First-principles data

Crystal & Space group & System & Method & Mean Fermi velocity [10⁵ m/s] & Largest spin moment on one atom [μB] \\
\hline
gadolinium yttrium oxide (GdYO2) & No. 160 & biaxially strained by +2% in the (0001) plane & revPBE & 1.675 & 6.774 \\